Calculated properties

When the etch step (*Si)(*SiH)2SiH + Cl2(g) → (*Si)(*SiH)SiHCl + *SiHCl (Cl2 breaking the Si-Si chain bond) on (110)-oriented silicon in which every top surface atom carries one H atom (1.25 nm² cell) is calculated with r2SCAN+rVV10, the length of the shorter of the two Si-Cl bonds formed, in the product is 2.07 angstrom and the new Si–Cl bond length in the final state, longer of the two is 2.07 angstrom.
When the etch step (*O)2SiF2 + Cl2(g) → (*O)SiClF2 + *OCl (Cl2 breaking the Si-O back bond; once the site has reacted with 1 HF) on α-quartz SiO2(10-10) with 7.6 × 10¹⁴ vicinal silanols cm⁻² (1.31 nm² cell) is calculated with r2SCAN+rVV10, the interatomic distance between the newly bonded Si and Cl atoms in the product is 2.04 angstrom and the interatomic distance between the newly bonded O and Cl atoms in the product is 1.70 angstrom.